DFT results

According to r2SCAN+rVV10, C7H6ClNO3S (P21/c) has an effective mass m_n* for electrons 4° away from [10−1] of 4.6 m₀, an effective mass m_n* for electrons 15° away from [101] of 9.4 m₀ and an electron mass parallel to the b-axis of 13 m₀.
At the r2SCAN+U level, CeCr2KO8 (No. 164) shows a m_e* (∥ ab) of 2.2 m₀ and a conduction-band effective mass along c of 24 m₀.